{"formula": "low-density a-InGaZnO₄ (ρ = 5.24 g/cm³)", "case": "O atom (bonded to 2 In, 1 Ga and 1 Zn; 3.42 Å from the defect) at interstitial H (charge +1; as a hydroxyl; nearest metals In at 2.6 Å, In at 2.7 Å, Ga at 3.0 Å, Ga at 3.1 Å and Zn at 3.1 Å)", "xc": "DFT-r2SCAN", "remark": "such values missed their lab check; a learned potential made the glass", "¹⁷O QCC (C_Q) [MHz]": -2.51, "asymmetry η_Q of the quadrupole coupling tensor": 0.87}